Calculated properties

Ba2 F8 Zn1 (space group C2/m, no. 12) was studied in HSE06, where its calculated band gap equals 1.99 eV. As2 Li3 Sc1 (space group P-3m1, no. 164) was studied in HSE06, where its calculated band gap equals 0.27 eV. Cl1 O4 Tm3 (space group Cmcm, no. 63) was studied in HSE06 (remark: 4f levels left out), where its calculated band gap equals 5.74 eV. Rb2KIrH6 (space group Fm-3m) was studied in r²SCAN, where its calculated band gap equals 3.43 eV. C3H3F3LiNO3S (space group P21/c, no. 14) was studied in HSE06, where its calculated band gap equals 8.14 eV. Within HSE06, K2 Na2 S4 U1 (space group C2/m, no. 12) is found to have a calculated band gap of 2.87 eV. Fe1 Ir1 Mn2 P2 (space group Pmc21, no. 26) was studied in r²SCAN, where its calculated band gap equals 0.00 eV. Within r²SCAN, Ge2 In1 La1 Mg1 (space group P3m1, no. 156) is found to have a calculated band gap of 0.07 eV. Within r²SCAN, Au3Sn2Si (space group C2/c) is found to have a calculated band gap of 0.00 eV. PmBiPa2O8 (space group Pmmm) was studied in r²SCAN (remark: 4f levels left out), where its calculated band gap equals 2.16 eV. BiGeTe3 (space group P21/m) was studied in HSE06, where its calculated band gap equals 0.00 eV. RbK(BF4)2 (space group R-3m) was studied in r²SCAN, where its calculated band gap equals 8.93 eV. C10H7F2MnO2 (space group P-1, no. 2) was studied in HSE06, where its calculated band gap equals 4.68 eV. Within r²SCAN+rVV10, C17H14CoN2O4 (space group P-1, no. 2) is found to have a calculated band gap of 1.76 eV. Within HSE06, Cd2 Hg1 O3 (space group R-3m, no. 166) is found to have a calculated band gap of 1.32 eV. Within HSE06, Ca1 Cl6 Cs2 Sr1 (space group Fm-3m, no. 225) is found to have a calculated band gap of 6.61 eV.